Simulation summary

Formula & Symmetry & Case & Functional & Remark & Result \\
\hline
monoclinic Mg$_{2}$CdHg$_{3}$S$_{6}$ & #8 & - & PET-OMAD-S (machine-learned potential) & - & K$_{0}$ 58 GPa \\
monoclinic Ru$_{2}$IrNiSi$_{8}$ & #10 & - & r2SCAN & - & calculated band gap E$_{g}$ 0.00 eV \\
ScB2N3 & C2/m & (100) surface, 15.9 Å film & LDA & doubtful: it includes the strain energy of another functional's geometry & surface energy 0.53 J m-2 \\
AuCuSn2 & P-3m1 & (11-20) surface, 6.3 Å film & PBEsol & - & surface energy 0.92 J m-2 \\
tetragonal NaLaHfZrO$_{6}$ & #82 & - & PBE & doubtful: the cell and its end members may not have kept one structure & mixing energy relative to NaLaHf$_{2}$O$_{6}$ and NaLaZr$_{2}$O$_{6}$ in the I$\bar{4}$2m structure 0.217 meV/atom \\
RuNiGe2 & P4/mmm & (110) surface, 8.5 Å film & PBE & - & DOS within ~0.2 eV of E$_{F}$ 0.651 states/eV per atom \\
tetragonal PbZnO$_{2}$ & #129 & - & vdW-DF-cx & - & calculated largest spacing between adjacent energy levels near the Fermi level 0.451 eV; calculated E$_{gap}$ (HOMO-LUMO) 0.451 eV \\
Ni3Sn-type Ti$_{3}$In & - & - & PET-OMAD-S (machine-learned potential) & - & E$_{form}$ -0.17 eV/atom \\
tetragonal LiO$_{4}$I & #88 & atomically thin sheet, 2 layers & PBE+D3(BJ) & - & cleavage energy E$_{cl}$ 0.38 J m-2 \\
phenacite-type germanium nitride & - & - & PET-OMat-S+D3(BJ) (machine-learned potential) & - & cell volume per atom 12.5 Å³ per atom \\
rhombohedral Al$_{2}$PAs & #160 & Zn substituting for Al (next to 3 As and 1 P), 1 in 16 & HSEsol & - & calculated largest spacing between adjacent energy levels near the Fermi level 1.594 eV; calculated E$_{gap}$ (HOMO-LUMO) 0.000 eV \\
(010) orthorhombic Mg$_{3}$Zn$_{2}$O$_{5}$ surface & #71 & 8.5 Å film & HSE06@PBE & - & ionization energy 6.53 eV \\
trigonal SrCa$_{3}$Mg$_{8}$ & #156 & Na substituting for Ca (next to 1 Ca, 12 Mg and 3 Sr), 1 in 9 & LAK & doubtful: it includes the strain energy of another functional's geometry & ΔE$_{sub}$ 0.59 eV \\
PbSnTe2 & R-3m & (11-20) surface, 6.7 Å film & LDA & - & average distance from each atom to its closest neighbor 3.065 angstrom; film thickness t from the outermost nuclear positions 4.298 angstrom; minimum nearest-neighbour distance 3.042 angstrom \\
rhombohedral Y$_{2}$CSe & #166 & - & MACE-MPA-0 (machine-learned potential) & without LO-TO splitting & highest Γ-point phonon frequency 364 cm⁻¹ \\
(11$\bar{2}$0) rhombohedral SnGeSb$_{2}$ surface & #160 & 4.8 Å film & LDA & - & DOS within ~0.2 eV of E$_{F}$ 0.327 states/eV per atom \\